Calculated properties

Within HSE06 on r²SCAN geometries, a Zn atom (bonded to 4 O; 3.92 Å from the defect) at interstitial H (charge -1; as H on metal; nearest metals Zn at 1.6 Å, Zn at 1.8 Å, Ga at 2.9 Å, Zn at 3.2 Å and Zn at 3.3 Å) in amorphous GaZnO_x (Ga/Zn = 1/1) (remark: such values missed their lab check; a learned potential made the glass; usually not the lowest form at this charge) is found to have a nuclear quadrupole coupling constant C_Q of ⁶⁷Zn of 16.5 MHz. A Zn atom (bonded to 4 O; 3.97 Å from the defect) at an O vacancy (charge 0; the missing O was bonded to 1 Ga and 2 Zn; nearest metals Zn at 1.6 Å, Zn at 1.6 Å, Ga at 1.6 Å, Zn at 3.3 Å and Zn at 3.4 Å) in amorphous GaZnO_x (Ga/Zn = 1/2) was studied in r²SCAN (remark: such values missed their lab check; a learned potential made the glass), where its nuclear quadrupole coupling constant C_Q of ⁶⁷Zn equals -27.4 MHz and its EFG asymmetry parameter η equals 0.59.